First-principles data

r2SCAN+D3(BJ)-ATM run on AuLa [Pnma, orthorhombic], (001)-oriented surface, film thickness 11.8 Å finished: calculated band gap = 0.00 eV